DFT results

With rev-vdW-DF2//r2SCAN+rVV10, we obtain for the etch step *TiF2 + HCl(g) → *TiF2-Cl + H (on 1 O) (HCl splitting its H-Cl bond) on rutile-type TiO2(110) fluorinated to 5.2 terminal F and 5.2 bridging F per square nanometer (initial bond lengths of one Ti at the site: Ti–O 1.86, 1.90, 1.90, 2.02 Å and Ti–F 1.97, 1.97 Å, 1.15 nm² cell) (remark: not checked against measurements; sensitive to the slab's thickness; the surface is metastable, as it has a lower form) an energy of adsorption before the reaction step (negative if bound) of -0.17 eV.

With ωB97X-D3(BJ), we obtain for gaseous SbCl2(SMe)⁻ (doublet, anion of: dichloro(methanethiolato)antimony) a distance from the Sb centre to the nearest ligand Cl atom of 2.574 angstrom, a largest Sb–Cl separation between centre and ligand of 2.616 angstrom, a d(Sb–S) of 2.415 angstrom, a Cl-Sb-Cl bond angle of 175 deg, a θ_min(Cl–Sb–S) of 82 deg and a widest angle at antimony between Sb–Cl and Sb–S bonds of 93 deg.